DFT results

According to DFT (PBE), a slab model of the (110) surface of strontium monosulfide (thickness ~8 Å, Ca replacing the outermost Sr atoms) has an EA of 2.30 eV.
According to r2SCAN meta-GGA, the neutral lead vacancy (V(Pb)) in PbSnSe2Te (R3m) (supercell of 35 atoms) has a mean density of states in a window of roughly ±0.4 eV centred on E_F of 0.428 states/eV per atom.
At the PBE+D3(BJ) level, a freestanding sheet of Hf3ZrN4Cl4 (Cm) (1 monolayer) shows an ionization potential (IP) of 6.66 eV.
At the PET-OMAD-S (machine-learned potential) level, Zn2SSe (P3m1) shows an E_form of -0.74 eV atom⁻¹.